With HSE, we obtain for cubic MgS₂ [Pa-3, No. 205] a formation enthalpy of -1.1 eV per atom.

Calculations on Zr5Pb3O [P63/mcm] with GGA-PBEsol yield a bulk modulus B of 123 GPa.

With r2SCAN+rVV10, we obtain for the (10-11) surface of hexagonal PdAuBi [P6₃/mmc, No. 194] (remark: perhaps lowered by a distortion) a surface energy γ of 0.7 J/m2.

Calculations on hexagonal ScWCN [P6₃mc, No. 186] with r²SCAN yield a calculated band gap Eg of 0.0 eV.

Calculations on BaAl2HfO6 [C2/c] with r²SCAN yield a V/N of 13 Å3/atom.

Calculations on hexagonal WOs₃B₆ [P-6m2, No. 187] with r²SCAN yield a ρ of 14.08 g/cm3, a formation energy with respect to competing phases of 38 meV atom⁻¹, a cohesion energy of 7.23 eV per atom and a N(EF) of 0.27 per eV per atom.

With DD-r2SCANH with spin-orbit coupling, we obtain for hexagonal Ba₄Ca₈H₂₁F₃ [P-62m, No. 189] a difference between the lowest direct and fundamental band gaps (E_dir − Eg) in DD-r2SCANH of 0.15 eV.

With r²SCAN, we obtain for hydrogen at an interstitial site in rhombohedral Y₁₂ScMg₄₅ [R3m, No. 160] an interstitial hydrogen binding energy of 1.20 eV, a volume occupied by a single inserted H atom of -0.3 Å^3 and a change in total magnetic moment of the cell on adding one H atom of 0.00 μB.

With r²SCAN, we obtain for monoclinic MgSi₁₆O₃₂ [P2/m, No. 10] a formation enthalpy of -2.9 eV per atom.

With r²SCAN, we obtain for the (1 1 2) surface of tetragonal Cu₂NiSiTe₄ [I-42m, No. 121] a surface energy γ of 0.3 J/m2.

Calculations on hexagonal calcium disilicide [P6₃/mmc, No. 194] with r²SCAN yield a ρ of 2.54 g/cm3, a formation energy with respect to competing phases of 77 meV atom⁻¹, a cohesion energy of 4.16 eV per atom and a N(EF) of 0.32 per eV per atom. Experiment gives CaSi2 (R-3m) a density of 2.5 g/cm³ (298 K).

Calculations on the (1 0 0) surface of orthorhombic BaGaAlSe₄ [I222, No. 23] with r²SCAN yield a valence band maximum below the vacuum level of 6.1 eV.

Calculations on monoclinic La₂GaN₂ [P2₁/m, No. 11] with r²SCAN yield a formation enthalpy of -1.3 eV per atom.

Calculations on hexagonal Ni₃Rh₃GeAs₃ [P-6m2, No. 187] with r²SCAN yield a magnetic moment per atom of 0.0 μ_B/atom.

With r2SCAN+rVV10, we obtain for cubic Ca₂Ir [Fd-3m, No. 227] an elastic shear modulus of 6 GPa and a Young's modulus of 16 GPa.

Calculations on orthorhombic KLaCuH₅ [Ama2, No. 40] with r²SCAN yield a magnetic moment per atom of 0.0 μ_B/atom.